post-reaction complex of the ligand exchange MoF$_5$ + BH$_3$ → MoHF$_4$ + BH$_2$F in the gas phase, multiplicity: doublet / ωB97X-D3(BJ) / length of the Mo–F bond that is cleaved in the reaction: 2.20 Å / Mo-F Mayer bond order (bond broken by the reaction): 0.28 / length of the B–H bond that is cleaved in the reaction: 4.11 Å / B-H Mayer bond order (bond broken by the reaction): 0.00 / d(Mo–H) for the bond formed by the reaction: 1.66 Å / Mayer bond order of the Mo–H bond formed in the reaction: 0.96
Cu2O(100) with 5.6 bridging OH per nm² (a model of copper's native oxide), reaction Mo(MeCp)(CO)2(NO) → Mo(MeCp)(CO)(NO)* + CO (Mo(MeCp)(CO)2(NO) = dicarbonyl(methylcyclopentadienyl)(nitrosyl)molybdenum), 1.43 nm² cell / r²SCAN+rVV10 / Bader partial charge on the reacting O atom in the transition-state structure: -1.19 e / Bader partial charge on the reacting Mo atom in the transition-state structure: 1.59 e / Bader partial charge on the reacting C atom in the transition-state structure: 0.88 e
(100)-oriented MgO with a clean surface, reaction Mg* + 2 HCl(g) + NH3(g) → Mg vacancy holding 2 H + MgCl2(NH3)(g) at a top Mg atom (originally bonded to 5 O), lateral cell area of 1.41 nm² / ωB97M-V//r²SCAN+rVV10 (remark: not checked against measurements) / overall reaction energy per atom removed: -0.19 eV
Mo_6 cluster on the clean AlN(10$\bar{1}$0) surface, non-reacted adsorption configuration / rev-vdW-DF2 (remark: the same calculation in r2SCAN+rVV10 missed its lab check; a larger cell may hold a lower, longer shape; the program warned about an electronic state; the flat form isn't level) / energy of the heaped or upright form less the flat-lying form: 0.68 eV
ordered Hf$_{0.5}$Zr$_{0.5}$O$_2$ (Pc), substitutional Al on the Hf site, polar orthorhombic phase, Hf and Zr in alternate (001) planes, charge 0, spin 1/2, about C1 symmetry, nucleus: O with 1 Hf at 2.02 Å and 2 Zr at 2.02 to 2.12 Å, 2.81 Å from the atom with the most spin / r²SCAN on HSE06 geometries (remark: a lower, rearranged state exists) / nuclear quadrupole coupling constant of ¹⁷O: -1.06 MHz / site spin magnetisation (Voronoi-cell integration): 0.017 electrons
surface-hydroxylated m-ZrO$_2$($\bar{1}$11) (4.5 OH_br/nm²), surface O atom (bonded to 3 Zr, and to Hf of the adsorbate; 1.2 Å below the adsorbate-free surface's top heavy atom) beside the adsorbed product of the step O-HfCl3* + H2O → O-HfCl2(OH)* + HCl (earlier: HfCl4 binds at O-H and loses Cl as HCl), surface coverage 0.75 nm⁻² / r²SCAN+rVV10 (remark: the product may have lower forms) / min. O-Zr bond distance: 2.20 Å / O-Zr bond length (max): 2.31 Å / distance from surface O to the bonded Hf atom of the adsorbate: 2.15 Å
[CuF$_3$(OH)]2- in aqueous media, square planar, doublet / B3LYP-D4/C-PCM with no outer waters / max. harmonic vib. freq.: 3796 1/cm
beta-carborundum, substitutional B on the Si site, charge -1, defect conc. 1E20 cm-3, w/o free-carrier scattering / HSE06 (partly with r²SCAN force constants) + T-matrix and Boltzmann transport (remark: the same calculation in r2SCAN missed its lab check on dopants that give free carriers; the defect's scattering is probably a little low) / lattice thermal conductivity κ$_L$ at 300 K including only the force-constant perturbation of the defect: 476 W/m·K